DFT results

CaCd₂O₃ (Immm), temperature: 900, carriers: holes, doping: 19 by r2SCAN meta-GGA => best-to-worst-axis S²σ ratio at 900 K from AMSET, at the hole concentration that maximises the best-axis S²σ 4.7, ZT_max (p-type, T = 900 K, κ_ph assumed) 0.85, hole deformation potential 1.2 eV, electronic dielectric constant supplied to AMSET 4.8, low-frequency dielectric constant used as input to AMSET 16.1, effective polar optical phonon energy 61 meV
Sc₄C₃ (I4̄3d), temperature: 900, carriers: holes, doping: 19 by r2SCAN meta-GGA => best-to-worst-axis S²σ ratio at 900 K from AMSET, at the hole concentration that maximises the best-axis S²σ 1.0, ZT_max (p-type, T = 900 K, κ_ph assumed) 1.25, hole deformation potential 0.4 eV, electronic dielectric constant supplied to AMSET 16.5
schafarzikite-type zinc antimonite, temperature: 900, carriers: holes, doping: 19 by r2SCAN meta-GGA => best-to-worst-axis S²σ ratio at 900 K from AMSET, at the hole concentration that maximises the best-axis S²σ 2.5, ZT_max (p-type, T = 900 K, κ_ph assumed) 0.30, hole deformation potential 0.9 eV, electronic dielectric constant supplied to AMSET 4.5, low-frequency dielectric constant used as input to AMSET 10.9, effective polar optical phonon energy 45 meV